First-principles data

* LaAu6Si2 (space group P4/mmm), Ga replacing Si (Ga_Si), sublattice concentration 1/8: PBEsol density of states within about 0.4 eV of the Fermi level 0.331 states/eV per atom
* MgPdAg4Au2 (space group Fmmm): r²SCAN calculated band gap 0.00 eV
* RhAgF6 (space group R-3), Au substituting for Ag, 1 in 4: HSE06 density of states within about 0.4 eV of the Fermi level 0.133 states/eV per atom, spin polarisation near the Fermi level -99.99 %, net spin moment of the cell 8 μB, largest spin moment on one atom 1.068 μB
* L12 YPd3 (space group Pm-3m): r²SCAN lattice constant a 4.095 Å, density 9.870 g/cm³, mean distance to the nearest neighbour 2.896 Å, shortest distance between two atoms 2.896 Å; vs experimental value: a = 4.076 Å (ordered Cu3Au type)
* TaPd (space group P4/nmm): PBEsol density of states within about 0.4 eV of the Fermi level 0.607 states/eV per atom
* Mn3Sn2 (space group R-3m), (10-11)-oriented surface, slab thickness = 4.5 Å: PBEsol (remark: not the ground state; doubtful: the cells may be in different spin or electronic states, so their differences needn't come from the stated change) net moment 0.26 μB/atom
* Ca2Mn2O2SSe (space group P1), Al replacing Mn (Al_Mn) (9-fold site), sublattice concentration 1/8: r2SCAN+rVV10 net spin moment of the cell 5.926 μB, largest spin moment on one atom 4.058 μB
* V4SnC2Se (space group P-6m2), (11-20)-oriented surface, slab thickness = 4.6 Å: HISS calculated band gap 0.00 eV
* WMo3Se4Te4 (space group Cm), sheet, 1 layer: PET-OMat-S+D3(BJ) (machine-learned potential) cleavage energy 0.60 J/m2
* K3Ag3Os3I2Cl16 (space group P1), distant dopant pair: HSE06 (remark: doubtful) calculated widest gap near the Fermi level 1.238 eV
* cubic KTaO3, Mg replacing K (Mg_K), sublattice concentration 1/8: PET-MAD-S 1.6 (machine-learned potential) (remark: doubtful: the cell's symmetry or starting geometry may have kept it from a lower structure) substitution energy 1.15 eV
* Na2H4AlO4Cl (space group P4/nmm), neutral Al vacancy, 48-atom cell: HSE06 calculated gap between filled and empty levels 2.858 eV, net spin moment of the cell 1 μB, largest spin moment on one atom 0.411 μB